Computed values

crystal  space group  theory  volume [Å³/atom]
monoclinic CsSc9Hf5S24  #10  r2SCAN+rVV10  25.8